1. hexagonal SiC (P6₃mc), helium interstitial at the 90-degree Si-core basal-plane Shockley partial, 4H polytype, Burgers vector 1/3⟨1-100⟩, line along ⟨11-20⟩, glide plane (0001), core structure: glide set, with the double-period reconstruction, one defect per 12.3 Å of line: r²SCAN shortest interatomic distance from He in the bulk crystal (charge state 0) 2.01 Å, Löwdin partial charge of He in the bulk for the 0 charge state 0.11 e, V_rel in bulk (charge state 0) 3.5 Å³